Simulation summary

Al8Cu3Ru (Pm-3m, no. 221), substitutional Zn impurity at the Cu site, 1 of 6 replaced; HSE06; average DOS within approximately ±0.4 eV of the Fermi level: 0.338 states/eV per atom
TaSn2VSe8 (P2/m, no. 10), substitutional Bi impurity at the Se site (next to 1 Sn and 2 Ta), 1 of 16 replaced; r²SCAN+D3(BJ); average DOS within approximately ±0.4 eV of the Fermi level: 0.308 states/eV per atom; spin polarization around the Fermi energy: 33.52 %; total spin magnetic moment of the cell: 3.706 μ_B; maximum atom-resolved spin moment: 1.678 μ_B